{"formula": "Sc4RuAu2Ga", "sg": "R-3m, No. 166", "xc": "GGA-PBEsol", "lowest q = 0 optical phonon frequency ν_opt (minus sign if imaginary) [1/cm]": 49.96}
{"formula": "NbIrPb", "sg": "F-43m, No. 216", "xc": "GGA-PBEsol", "lowest q = 0 optical phonon frequency ν_opt (minus sign if imaginary) [1/cm]": 158.2, "signed birefringence (n_ε − n_ω)": 0.000}
{"formula": "Mg2CdS2Te", "sg": "Cmc21, No. 36", "xc": "PET-OMat-S (machine-learned potential)", "lowest q = 0 optical phonon frequency ν_opt (minus sign if imaginary) [1/cm]": 41.79}
{"formula": "RaSiCl6", "sg": "R-3, No. 148", "xc": "PET-MAD-S 1.6 (machine-learned potential)", "lowest q = 0 optical phonon frequency ν_opt (minus sign if imaginary) [1/cm]": 35.14}
{"formula": "Al3PAs2", "sg": "I-4m2, No. 119", "case": "in the unit cell of Ga3PAs2", "xc": "GFN1-xTB (tight binding)", "lowest q = 0 optical phonon frequency ν_opt (minus sign if imaginary) [1/cm]": 74.07}
{"formula": "BaPbTi2O6", "sg": "Pmm2, No. 25", "xc": "MACE-MPA-0+D3(BJ) (machine-learned potential)", "lowest q = 0 optical phonon frequency ν_opt (minus sign if imaginary) [1/cm]": -54.47}
{"formula": "CoIrNi2Si4", "sg": "Pmm2", "xc": "PET-OMat-S (machine-learned potential)", "lowest q = 0 optical phonon frequency ν_opt (minus sign if imaginary) [1/cm]": 80.69}
{"formula": "Ti6Tl2O", "sg": "Fm-3m, No. 225", "xc": "GGA-PBEsol", "lowest q = 0 optical phonon frequency ν_opt (minus sign if imaginary) [1/cm]": 84.04}
{"formula": "WGe4C5", "sg": "R3m, No. 160", "xc": "PET-OMAD-S (machine-learned potential)", "lowest q = 0 optical phonon frequency ν_opt (minus sign if imaginary) [1/cm]": 61.92}
{"formula": "AlGaSe2", "sg": "Cm", "xc": "PET-OMAD-S+D3(BJ) (machine-learned potential)", "lowest q = 0 optical phonon frequency ν_opt (minus sign if imaginary) [1/cm]": 48.21}
{"formula": "AgRuNi2C", "sg": "P4/mmm, No. 123", "xc": "MACE-MPA-0 (machine-learned potential)", "lowest q = 0 optical phonon frequency ν_opt (minus sign if imaginary) [1/cm]": 87.05}
{"formula": "LuCu3P2", "sg": "P-3m1, No. 164", "xc": "HSE", "lowest q = 0 optical phonon frequency ν_opt (minus sign if imaginary) [1/cm]": 85.95}
{"formula": "ZrMnPd6", "sg": "P4/mmm", "xc": "GGA-PBEsol", "lowest q = 0 optical phonon frequency ν_opt (minus sign if imaginary) [1/cm]": 105.3}
{"formula": "ScY2AlGaN5", "sg": "Cm, No. 8", "xc": "PET-OMat-S (machine-learned potential)", "lowest q = 0 optical phonon frequency ν_opt (minus sign if imaginary) [1/cm]": 98.74}
{"formula": "Y2ScInN4", "sg": "Pmm2, No. 25", "xc": "PET-OMat-S (machine-learned potential)", "lowest q = 0 optical phonon frequency ν_opt (minus sign if imaginary) [1/cm]": 77.84}
{"formula": "Zr3Ir2Si4", "sg": "C2/m, No. 12", "xc": "PET-OMat-S (machine-learned potential)", "lowest q = 0 optical phonon frequency ν_opt (minus sign if imaginary) [1/cm]": 106.4}